First-principles data

TASK gives an O vacancy with added 2 H near the interface of amorphous Al2O3 on ZnO(11-20) (0.5 Å into the amorphous Al2O3 from interface 1) (remark: one site in one model; one charge is only metastable; the glass itself may hold the carrier; the same calculation in HSE06 missed its lab check) a thermodynamic charge-state transition energy (+1/0) from the valence band top of ZnO of 0.02 eV.